First-principles data

hydroxyl-covered monoclinic HfO2(-111) with OH densities of 2.3 nm⁻² (terminal) and 2.3 nm⁻² (bridging), surface Hf atom (bonded to 6 O, and to F of the adsorbate; 1.6 Å below the adsorbate-free surface's top heavy atom; one of 2 alike) beside intact adsorbed TaF5, adsorbed at an areal density of 0.76/nm² by HSE06 ΔSCF on r2SCAN+rVV10 geometries (remark: its lab check passed, but had no case like this; partly dissociated, with a bond stretched by over 18%; a bond of the surface opens; less sure for a transition metal in a compound) => Hf 4f7/2 relative binding energy (substrate line set to zero) 0.43 eV